CaCoGe (#129) by SevenNet-l3i5 (machine-learned potential) (remark: doubtful: it relaxed to a cell whose proportions differ from the given one's by over 8%) => formation energy -0.51 eV per atom
LuSiNO2 (#74) by MACE-MPA-0 (machine-learned potential) => formation energy -2.41 eV per atom
Cu2CdSiO4 (Ama2) by SCAN+rVV10 (remark: doubtful: it includes the strain energy of another functional's geometry) => formation energy -1.41 eV per atom
TaSnS2Se2 (P-3m1) by rVV10 => formation energy -0.60 eV per atom
Lu3IrO (#167) by r²SCAN => formation energy -1.73 eV per atom
PbLa2Nb2O9 (#139) by vdW-DF-C09 (remark: doubtful: it includes the strain energy of another functional's geometry) => formation energy -3.12 eV per atom
Ti2MoGe2Si4 (#21) by PBEsol => formation energy -0.56 eV per atom
Ni2Nb2Si3Ge (#99) by AM05 => formation energy -0.32 eV per atom